[HSE06] zinc-blende GaAs in F-43m, interstitial Ta, charge +2, spin 3/2, about Td symmetry, nucleus: As with 4 Ga at 2.45 to 2.46 Å, 6.34 Å from the atom with the most spin, mean of 24 alike (remark: the isotropic part lacks core polarization; in a test radical the isotropic part was over 25% off the all-electron value): isotropic ⁷⁵As hyperfine coupling a = 1.89 MHz, axial ⁷⁵As hyperfine coupling b (A∥ = a + 2b) = 0.35 MHz